DFT results

[harmonic transition-state theory on r2SCAN+rVV10//rev-vdW-DF2] Al(CH3)2Cl(ads) → Al(CH3)Cl(ads) + CH3(ads) on Al3Ta(110) (Al termination, Cl precoverage 8.6 nm⁻²), 1.4 nm² cell (remark: the same calculation in rev-vdW-DF2 missed its lab check on clean surfaces' barriers; the layer has a lower arrangement that the search missed; the surface itself rearranges; may include a further rebuilding of the surface; no saddle, and the path may rise further; may be too fast, as any rise to the separated fragments isn't counted): base-10 logarithm of the reaction probability per incident gas molecule at 300 °C, if not blocked by the layer = -12.5